At the LAK level, nitrogen-site oxygen (site 2 of 6) in indium aluminum nitride (In2AlN3) (P3m1) (1 in every 18 substituted) (remark: doubtful: it includes the strain energy of another functional's geometry) shows a substitution energy of -2.20 eV.

According to HSE06, lead-site bismuth (site 1 of 4) in Pb4S3Te (Pm) (1 in every 16 substituted) (remark: doubtful: it includes the strain energy of another functional's geometry) has a substitution energy of 1.20 eV.

At the PET-OMat-S (machine-learned potential) level, germanium-site silicon in GeSe2 (I-42d) (1 in every 16 substituted) shows a substitution energy of -0.52 eV.

At the SevenNet-0 (machine-learned potential) level, oxygen-site chlorine in magnesium lanthanum niobium oxide (MgLa2NbO6) (R-3) (1 in every 18 substituted) shows a substitution energy of 3.34 eV.

At the r2SCAN+D3(BJ)-ATM level, Ta substituting for Sc in Sc2BiSe (R-3m) (1 in 14) shows a substitution energy of 3.34 eV.

At the r2SCAN level, In substituting for Ge in K3H2GeNO3 (P-1) (1 in 4) shows a substitution energy of 3.85 eV.

According to PBEsol, selenium-site chlorine in Cu2PdGeSe4 (I-42m) (1 in every 16 substituted) has a substitution energy of -0.39 eV.

At the r2SCAN level, zirconium-site indium (12-fold site) in zirconium telluride (Zr5Te4) (I4/m) (1 in every 15 substituted) shows a substitution energy of 0.88 eV.

At the HSE06 level, oxygen-site bromine in zircon-type LuVO4 (I4_1/amd) (1 in every 24 substituted) shows a substitution energy of 4.22 eV.

At the r2SCAN level, P substituting for Ga in zinc-blende GaAs (F-43m) (1 in 16) shows a substitution energy of 2.90 eV.

According to HSE06, copper-site cadmium (site 3 of 3) in Cu2C3S3 (P-1) (1 in every 8 substituted) (remark: doubtful: it includes the strain energy of another functional's geometry) has a substitution energy of -0.39 eV.

According to HSE06, Se substituting for Te (site 1 of 5) in Mg2Cd2ZnTe5 (Cm) (1 in 15) (remark: doubtful: it includes the strain energy of another functional's geometry) has a substitution energy of -0.58 eV.

According to r2SCAN, boron-site carbon (site 4 of 4) in titanium niobium boride (TiNb3B4) (Pmm2) (1 in every 16 substituted) has a substitution energy of 0.88 eV.

According to r2SCAN+rVV10, silver-site lead in Ag3VS3Se (R3m) (1 in every 12 substituted) (remark: doubtful: it includes the strain energy of another functional's geometry) has a substitution energy of -0.16 eV.

At the PBEsol level, vanadium-site manganese in scandium vanadium boride (ScV2B6) (P6/mmm) (1 in every 12 substituted) shows a substitution energy of 1.72 eV.

At the r2SCAN+D3(BJ) level, Mg substituting for Al in InGaAl2N4 (I-42m) (1 in 8) shows a substitution energy of 3.18 eV.